PBEsol run on HfTi3N in Pmn21, neutral interstitial hafnium (Hf_i), pure-element reservoirs, 30-atom supercell finished: energy of formation = 3.2 eV